{"compound": "the reaction RuCp2* → Ru(Cp)* + (Cp)* on Ru(10-15) precovered with 8.9 NH per nm²", "system": "1.69 nm² cell", "method": "optB88-vdW//rev-vdW-DF2", "remark": "the same calculation in rev-vdW-DF2 missed its lab check on clean surfaces' barriers; it binds differently on the clean surface", "energy of the transition state less that on the clean surface, both relative to the gas [eV]": 3.73}
{"compound": "the reaction IrF6* → IrF5* + F* on Ir(211) precovered with 6.4 CH3 per nm²", "system": "1.09 nm² cell", "method": "r2SCAN+rVV10//rev-vdW-DF2", "remark": "the same calculation in rev-vdW-DF2 missed its lab check on clean surfaces' barriers; it binds differently on the clean surface", "energy of the transition state less that on the clean surface, both relative to the gas [eV]": 0.79}
{"compound": "reaction Rh(MeCp)(chd)* → Rh(MeCp)* + chd* on Rh(111) precovered with 7.6 CO per nm²", "system": "1.57 nm² cell, chd: 1,3-cyclohexadiene", "method": "r2SCAN+rVV10//rev-vdW-DF2", "remark": "the same calculation in rev-vdW-DF2 missed its lab check on clean surfaces' barriers; the barrier may be too high, as the path starts above the reactants' lowest state; the slab's lower magnetic state isn't used; the clean surface's value is doubtful", "energy of the transition state less that on the clean surface, both relative to the gas [eV]": -0.68}